Relaxed structures from a DFT study of the reaction Si* + 2 BBr3(g) → [2 B in Si's place, with 2 Br adsorbed]* + SiBr4(g) at a top Si atom (originally bonded to 4 O) on amorphous SiO2 with 1.4 free OH per nm²

They can include metastable forms and reference structures, such as a clean host or a free molecule. Learned potentials proposed many of the starting structures, and made any amorphous part.

A slab (B2Br2H8O58Si28), relaxed in r2SCAN+rVV10 with the first 34 atoms held:
98
Lattice="12.0481 0 0 -0.1842 12.0409 0 0 0 30" pbc="T T F"
H 6.495 8.504 6
H 1.397 2.37 6.221
H 5.891 4.253 6.189
H 11.44 11.547 6.235
O 0.269 11.591 6.618
O 0.771 2.226 6.933
O 8.161 3.645 7.092
H 10.633 4.226 7.212
Si 6.606 3.958 7.436
Si 6.571 8.685 7.449
Si 0.771 0.764 7.654
O 7.192 10.182 7.744
H 2.94 4.14 7.884
Si 9.444 3.98 8.027
O 5.941 2.668 8.148
O 7.549 7.546 8.092
O 5.076 8.57 8.086
O 2.237 0.405 8.21
O 6.488 5.182 8.481
O 9.145 0.083 8.704
O 11.695 0.874 8.784
O 9.067 5.368 8.81
O 3.884 10.753 8.875
O 9.703 2.679 8.951
Si 7.654 6.183 8.968
Si 7.948 10.878 9.001
Si 3.326 0.06 9.346
Si 10.2 1.178 9.301
Si 4.285 9.267 9.312
O 8.806 9.659 9.647
O 2.968 8.441 9.835
O 6.863 11.426 10.101
O 5.329 9.28 10.562
O 2.308 11.819 10.685
Si 2.944 4.299 9.366
Si 5.326 2.52 9.631
O 2.953 5.886 9.605
O 4.474 1.154 9.651
O 4.321 3.719 9.992
O 1.721 3.612 10.205
O 7.354 6.414 10.54
O 6.574 2.657 10.65
Si 2.821 7.073 10.665
O 10.489 1.099 10.871
Si 9.122 9.504 11.289
O 1.397 6.933 11.43
O 9.155 3.255 11.537
Si 7.731 2.501 11.74
O 4.077 7.138 11.702
Si 7.091 11.614 11.674
O 8.135 0.931 11.81
Si 1.353 3.347 11.777
O 8.99 7.965 11.786
O 10.538 10.11 11.798
Si 10.448 2.317 11.927
O 11.791 3.198 11.913
Si 5.043 8.435 11.945
Si 7.686 7.013 12.003
O 7.97 10.331 12.082
Si 2.037 0.304 12.165
O 2.053 1.944 12.235
O 6.44 7.905 12.526
O 0.351 11.843 12.531
O 5.816 11.916 12.633
O 1.788 4.675 12.655
Si 1.133 6.183 12.854
O 4.314 9.444 12.944
O 7.872 5.85 13.114
Si 11.346 10.728 13.081
O 7.22 2.907 13.191
O 11.598 5.918 13.201
O 2.901 11.726 13.241
O 10.201 1.615 13.341
O 0.193 9.539 13.729
O 1.676 7.273 13.944
Si 3.682 10.504 13.974
O 10.276 11.362 14.186
Si 6.292 0.038 14.263
Si 9.348 0.548 14.251
B 11.125 5.266 14.292
O 7.726 11.723 14.299
O 9.84 4.935 14.491
Si 8.284 5.356 14.601
Si 1.287 8.722 14.61
Si 7.43 2.57 14.765
O 2.606 9.647 14.837
O 4.925 11.128 14.862
O 6.19 1.508 14.991
O 8.776 1.765 15.252
O 7.48 4.107 15.312
O 10.552 7.803 15.434
O 8.102 6.622 15.619
Br 0.318 4.644 15.675
H 9.661 7.535 15.722
O 0.662 8.45 16.09
B 11.455 8.058 16.403
H 7.732 6.43 16.484
Br 10.966 7.878 18.272

A slab (B2Br2H8O58Si28), relaxed in r2SCAN+rVV10 with the first 34 atoms held:
98
Lattice="12.0481 0 0 -0.1842 12.0409 0 0 0 30" pbc="T T F"
H 6.495 8.504 6
H 1.397 2.37 6.221
H 5.891 4.253 6.189
H 11.44 11.547 6.235
O 0.269 11.591 6.618
O 0.771 2.226 6.933
O 8.161 3.645 7.092
H 10.633 4.226 7.212
Si 6.606 3.958 7.436
Si 6.571 8.685 7.449
Si 0.771 0.764 7.654
O 7.192 10.182 7.744
H 2.94 4.14 7.884
Si 9.444 3.98 8.027
O 5.941 2.668 8.148
O 7.549 7.546 8.092
O 5.076 8.57 8.086
O 2.237 0.405 8.21
O 6.488 5.182 8.481
O 9.145 0.083 8.704
O 11.695 0.874 8.784
O 9.067 5.368 8.81
O 3.884 10.753 8.875
O 9.703 2.679 8.951
Si 7.654 6.183 8.968
Si 7.948 10.878 9.001
Si 3.326 0.06 9.346
Si 10.2 1.178 9.301
Si 4.285 9.267 9.312
O 8.806 9.659 9.647
O 2.968 8.441 9.835
O 6.863 11.426 10.101
O 5.329 9.28 10.562
O 2.308 11.819 10.685
Si 2.944 4.3 9.367
Si 5.326 2.52 9.631
O 2.953 5.886 9.605
O 4.474 1.154 9.651
O 4.321 3.719 9.991
O 1.721 3.612 10.205
O 7.355 6.414 10.541
O 6.574 2.658 10.65
Si 2.821 7.073 10.665
O 10.488 1.098 10.871
Si 9.122 9.504 11.289
O 1.397 6.933 11.431
O 9.156 3.254 11.536
Si 7.731 2.502 11.74
O 4.078 7.138 11.701
Si 7.092 11.614 11.673
O 8.134 0.932 11.811
Si 1.354 3.346 11.777
O 8.99 7.966 11.786
O 10.54 10.11 11.797
Si 10.448 2.316 11.927
O 11.792 3.196 11.913
Si 5.043 8.435 11.945
Si 7.685 7.014 12.003
O 7.972 10.332 12.082
Si 2.038 0.304 12.165
O 2.054 1.944 12.234
O 6.44 7.908 12.525
O 0.351 11.844 12.531
O 5.816 11.914 12.633
O 1.789 4.674 12.655
Si 1.132 6.182 12.854
O 4.312 9.444 12.943
O 7.869 5.853 13.117
Si 11.347 10.728 13.08
O 7.221 2.909 13.191
O 11.597 5.915 13.198
O 2.901 11.726 13.242
O 10.2 1.614 13.341
O 0.194 9.539 13.727
O 1.673 7.272 13.946
Si 3.682 10.504 13.974
O 10.276 11.362 14.185
Si 6.292 0.037 14.263
Si 9.347 0.547 14.251
B 11.124 5.262 14.289
O 7.725 11.721 14.299
O 9.839 4.929 14.486
Si 8.285 5.354 14.602
Si 1.286 8.722 14.61
Si 7.431 2.57 14.765
O 2.606 9.646 14.837
O 4.925 11.127 14.862
O 6.19 1.507 14.99
O 8.776 1.763 15.253
O 7.48 4.106 15.314
O 10.554 7.8 15.421
O 8.103 6.621 15.619
Br 0.316 4.641 15.673
H 9.661 7.537 15.705
O 0.658 8.454 16.09
B 11.448 8.066 16.396
H 7.791 6.42 16.505
Br 10.94 7.91 18.262

A slab (B2Br2H8O58Si28), relaxed in r2SCAN+rVV10 with the first 34 atoms held:
98
Lattice="12.0481 0 0 -0.1842 12.0409 0 0 0 30" pbc="T T F"
H 6.495 8.504 6
H 1.397 2.37 6.221
H 5.891 4.253 6.189
H 11.44 11.547 6.235
O 0.269 11.591 6.618
O 0.771 2.226 6.933
O 8.161 3.645 7.092
H 10.633 4.226 7.212
Si 6.606 3.958 7.436
Si 6.571 8.685 7.449
Si 0.771 0.764 7.654
O 7.192 10.182 7.744
H 2.94 4.14 7.884
Si 9.444 3.98 8.027
O 5.941 2.668 8.148
O 7.549 7.546 8.092
O 5.076 8.57 8.086
O 2.237 0.405 8.21
O 6.488 5.182 8.481
O 9.145 0.083 8.704
O 11.695 0.874 8.784
O 9.067 5.368 8.81
O 3.884 10.753 8.875
O 9.703 2.679 8.951
Si 7.654 6.183 8.968
Si 7.948 10.878 9.001
Si 3.326 0.06 9.346
Si 10.2 1.178 9.301
Si 4.285 9.267 9.312
O 8.806 9.659 9.647
O 2.968 8.441 9.835
O 6.863 11.426 10.101
O 5.329 9.28 10.562
O 2.308 11.819 10.685
Si 2.945 4.296 9.364
Si 5.327 2.518 9.63
O 2.955 5.882 9.604
O 4.473 1.153 9.65
O 4.319 3.716 9.993
O 1.719 3.604 10.197
O 7.353 6.417 10.538
O 6.574 2.655 10.647
Si 2.825 7.073 10.659
O 10.501 1.108 10.871
Si 9.115 9.498 11.289
O 1.395 6.935 11.417
O 9.151 3.26 11.53
Si 7.729 2.502 11.739
O 4.074 7.14 11.702
Si 7.093 11.619 11.675
O 8.144 0.933 11.8
Si 1.348 3.344 11.767
O 8.987 7.961 11.789
O 10.538 10.094 11.798
Si 10.444 2.327 11.925
O 11.784 3.222 11.915
Si 5.045 8.435 11.948
Si 7.685 7.002 12.009
O 7.968 10.332 12.082
Si 2.036 0.294 12.166
O 2.026 1.935 12.234
O 6.439 7.898 12.527
O 0.368 11.796 12.546
O 1.8 4.675 12.637
O 5.817 11.93 12.633
Si 1.156 6.185 12.841
O 4.314 9.442 12.951
O 7.872 5.826 13.102
Si 11.331 10.712 13.09
O 7.212 2.9 13.186
O 11.623 5.924 13.219
O 2.913 11.735 13.237
O 10.205 1.633 13.343
O 0.122 9.495 13.783
O 1.697 7.277 13.927
Si 3.684 10.51 13.974
Si 9.341 0.566 14.248
B 11.15 5.147 14.219
O 10.259 11.375 14.161
Si 6.288 0.061 14.266
O 7.721 11.742 14.294
O 9.875 4.84 14.438
Si 8.34 5.383 14.596
Si 1.28 8.71 14.615
Si 7.435 2.599 14.768
O 2.581 9.661 14.825
O 4.921 11.144 14.861
O 6.193 1.529 14.999
O 8.777 1.78 15.252
O 7.509 4.139 15.294
Br 0.367 4.4 15.549
O 8.285 6.689 15.529
O 0.667 8.334 16.068
H 8.905 6.79 16.261
B 11.522 8.253 16.696
H 11.468 6.306 16.759
O 10.92 7.075 16.995
Br 10.579 9.845 17.248

A slab (B2Br2H8O58Si28), relaxed in r2SCAN+rVV10 with the first 34 atoms held:
98
Lattice="12.0481 0 0 -0.1842 12.0409 0 0 0 30" pbc="T T F"
H 6.495 8.504 6
H 1.397 2.37 6.221
H 5.891 4.253 6.189
H 11.44 11.547 6.235
O 0.269 11.591 6.618
O 0.771 2.226 6.933
O 8.161 3.645 7.092
H 10.633 4.226 7.212
Si 6.606 3.958 7.436
Si 6.571 8.685 7.449
Si 0.771 0.764 7.654
O 7.192 10.182 7.744
H 2.94 4.14 7.884
Si 9.444 3.98 8.027
O 5.941 2.668 8.148
O 7.549 7.546 8.092
O 5.076 8.57 8.086
O 2.237 0.405 8.21
O 6.488 5.182 8.481
O 9.145 0.083 8.704
O 11.695 0.874 8.784
O 9.067 5.368 8.81
O 3.884 10.753 8.875
O 9.703 2.679 8.951
Si 7.654 6.183 8.968
Si 7.948 10.878 9.001
Si 3.326 0.06 9.346
Si 10.2 1.178 9.301
Si 4.285 9.267 9.312
O 8.806 9.659 9.647
O 2.968 8.441 9.835
O 6.863 11.426 10.101
O 5.329 9.28 10.562
O 2.308 11.819 10.685
Si 2.952 4.302 9.368
Si 5.328 2.517 9.631
O 2.976 5.89 9.59
O 4.474 1.153 9.651
O 4.326 3.718 9.993
O 1.733 3.634 10.224
O 7.329 6.419 10.534
O 6.572 2.649 10.654
Si 2.838 7.068 10.659
O 10.472 1.09 10.872
Si 9.121 9.487 11.289
O 1.422 6.923 11.428
O 9.147 3.249 11.541
Si 7.725 2.497 11.748
O 4.092 7.133 11.697
Si 7.092 11.607 11.674
O 8.126 0.927 11.827
Si 1.344 3.348 11.788
O 8.971 7.945 11.78
O 10.545 10.07 11.812
Si 10.443 2.313 11.928
O 11.788 3.18 11.883
Si 5.038 8.441 11.943
Si 7.651 7.009 12
O 7.979 10.328 12.08
Si 2.03 0.302 12.164
O 2.044 1.941 12.241
O 6.436 7.934 12.532
O 0.345 11.828 12.523
O 5.813 11.896 12.635
O 1.758 4.664 12.698
Si 1.099 6.178 12.841
O 4.29 9.449 12.928
O 7.784 5.832 13.104
O 11.584 5.908 13.108
Si 11.346 10.715 13.087
O 7.212 2.904 13.2
O 2.888 11.727 13.25
O 10.202 1.602 13.34
O 0.202 9.553 13.771
O 1.632 7.249 13.965
Si 3.678 10.504 13.969
B 10.636 6.127 14.06
Si 9.345 0.535 14.245
O 10.271 11.348 14.184
Si 6.292 0.023 14.263
O 7.724 11.706 14.302
O 9.804 5.1 14.455
Si 8.204 5.374 14.612
O 10.508 7.388 14.574
Si 1.295 8.713 14.615
Si 7.434 2.555 14.769
O 2.617 9.632 14.838
O 4.922 11.118 14.862
O 6.192 1.492 14.995
H 9.765 7.478 15.189
O 8.778 1.747 15.253
O 7.487 4.084 15.334
O 7.922 6.664 15.572
O 0.718 8.476 16.124
H 7.722 6.5 16.496
B 0.066 7.577 16.844
Br 0.537 5.704 16.853
Br 10.685 8.146 18.009

A slab (B2Br2H8O58Si28), relaxed in r2SCAN+rVV10 with the first 34 atoms held:
98
Lattice="12.0481 0 0 -0.1842 12.0409 0 0 0 30" pbc="T T F"
H 6.495 8.504 6
H 1.397 2.37 6.221
H 5.891 4.253 6.189
H 11.44 11.547 6.235
O 0.269 11.591 6.618
O 0.771 2.226 6.933
O 8.161 3.645 7.092
H 10.633 4.226 7.212
Si 6.606 3.958 7.436
Si 6.571 8.685 7.449
Si 0.771 0.764 7.654
O 7.192 10.182 7.744
H 2.94 4.14 7.884
Si 9.444 3.98 8.027
O 5.941 2.668 8.148
O 7.549 7.546 8.092
O 5.076 8.57 8.086
O 2.237 0.405 8.21
O 6.488 5.182 8.481
O 9.145 0.083 8.704
O 11.695 0.874 8.784
O 9.067 5.368 8.81
O 3.884 10.753 8.875
O 9.703 2.679 8.951
Si 7.654 6.183 8.968
Si 7.948 10.878 9.001
Si 3.326 0.06 9.346
Si 10.2 1.178 9.301
Si 4.285 9.267 9.312
O 8.806 9.659 9.647
O 2.968 8.441 9.835
O 6.863 11.426 10.101
O 5.329 9.28 10.562
O 2.308 11.819 10.685
Si 2.959 4.302 9.364
Si 5.331 2.513 9.632
O 3.016 5.893 9.56
O 4.478 1.148 9.65
O 4.326 3.709 9.997
O 1.733 3.654 10.227
O 7.339 6.427 10.536
Si 2.845 7.058 10.639
O 6.577 2.65 10.652
O 10.481 1.098 10.871
Si 9.121 9.494 11.289
O 1.418 6.868 11.378
O 9.153 3.252 11.541
Si 7.731 2.499 11.747
O 4.089 7.131 11.69
Si 7.092 11.61 11.674
O 8.13 0.928 11.823
Si 1.35 3.353 11.789
O 8.974 7.955 11.806
O 10.545 10.082 11.798
Si 10.45 2.318 11.93
O 11.79 3.197 11.894
Si 5.025 8.446 11.947
Si 7.648 7.02 12.003
O 7.977 10.33 12.08
Si 2.037 0.303 12.165
O 2.044 1.941 12.231
O 6.427 7.937 12.533
O 0.357 11.822 12.531
O 5.816 11.899 12.635
O 1.78 4.655 12.709
Si 1.176 6.187 12.837
O 4.273 9.443 12.94
O 7.78 5.844 13.111
Si 11.354 10.707 13.081
O 7.22 2.912 13.198
O 11.65 5.982 13.179
O 2.904 11.739 13.246
O 10.209 1.601 13.339
O 0.184 9.509 13.736
O 1.765 7.303 13.866
Si 3.67 10.51 13.983
Si 9.353 0.533 14.245
B 10.798 5.969 14.213
O 10.275 11.343 14.175
Si 6.295 0.023 14.265
O 7.729 11.709 14.3
O 9.828 5.041 14.374
Si 8.236 5.354 14.589
Si 1.308 8.702 14.602
Si 7.439 2.554 14.768
O 2.587 9.673 14.858
O 4.926 11.118 14.863
O 6.196 1.496 14.99
O 10.739 7.136 15.079
O 8.783 1.751 15.249
O 7.505 4.092 15.327
H 9.83 7.225 15.46
O 8.113 6.663 15.564
O 0.656 8.293 16.018
B 11.811 7.292 16.311
Br 0.573 5.412 16.4
H 7.987 6.539 16.51
Br 10.638 7.673 17.895

A slab (B2Br2H8O58Si28), relaxed in r2SCAN+rVV10 with the first 34 atoms held:
98
Lattice="12.0481 0 0 -0.1842 12.0409 0 0 0 30" pbc="T T F"
H 6.495 8.504 6
H 1.397 2.37 6.221
H 5.891 4.253 6.189
H 11.44 11.547 6.235
O 0.269 11.591 6.618
O 0.771 2.226 6.933
O 8.161 3.645 7.092
H 10.633 4.226 7.212
Si 6.606 3.958 7.436
Si 6.571 8.685 7.449
Si 0.771 0.764 7.654
O 7.192 10.182 7.744
H 2.94 4.14 7.884
Si 9.444 3.98 8.027
O 5.941 2.668 8.148
O 7.549 7.546 8.092
O 5.076 8.57 8.086
O 2.237 0.405 8.21
O 6.488 5.182 8.481
O 9.145 0.083 8.704
O 11.695 0.874 8.784
O 9.067 5.368 8.81
O 3.884 10.753 8.875
O 9.703 2.679 8.951
Si 7.654 6.183 8.968
Si 7.948 10.878 9.001
Si 3.326 0.06 9.346
Si 10.2 1.178 9.301
Si 4.285 9.267 9.312
O 8.806 9.659 9.647
O 2.968 8.441 9.835
O 6.863 11.426 10.101
O 5.329 9.28 10.562
O 2.308 11.819 10.685
Si 3.058 4.283 9.369
O 3.096 5.877 9.544
O 4.471 1.14 9.64
Si 5.377 2.457 9.629
O 4.433 3.698 10.026
O 1.841 3.622 10.224
O 7.327 6.389 10.541
O 6.705 2.348 10.55
Si 2.877 7.041 10.614
O 10.366 1.046 10.879
O 1.442 6.847 11.325
Si 9.115 9.453 11.262
O 9.122 3.187 11.622
O 11.795 3.146 11.693
Si 1.352 3.318 11.749
O 4.104 7.106 11.675
O 10.565 10.016 11.68
Si 7.057 11.546 11.702
Si 7.696 2.464 11.793
O 8.944 7.929 11.761
Si 10.471 2.282 11.934
Si 5.016 8.431 11.942
Si 7.637 6.987 12.014
O 7.987 10.302 12.079
Si 1.987 0.274 12.157
O 8.137 0.862 12.192
O 2.012 1.913 12.249
O 6.421 7.934 12.516
O 0.297 11.798 12.47
O 5.749 11.809 12.609
O 1.687 4.632 12.695
Si 1.077 6.167 12.755
O 4.22 9.39 12.941
O 6.886 3.038 13.025
Si 11.255 10.704 12.994
Br 10.975 5.95 13.066
O 7.802 5.845 13.152
O 2.817 11.675 13.247
O 10.364 1.603 13.362
O 0.055 9.537 13.749
Si 9.14 0.577 13.942
O 1.578 7.255 13.857
O 10.028 11.313 13.915
Si 3.574 10.441 13.978
Si 5.998 12.016 14.265
O 7.589 11.63 14.414
Si 7.155 2.656 14.593
Si 1.152 8.673 14.579
O 5.996 1.503 14.837
O 8.549 1.873 14.834
Si 7.392 5.675 14.753
O 2.479 9.586 14.824
H 8.307 9.465 14.872
O 4.813 11.066 14.862
H 6.016 7.354 15.009
O 8.033 8.545 14.988
O 5.983 6.394 15.077
O 7.198 4.127 15.257
B 8.98 7.68 15.461
O 8.649 6.356 15.556
O 10.234 8.157 15.74
O 0.523 8.265 16.018
B 11.35 7.852 16.437
Br 11.235 6.883 18.098
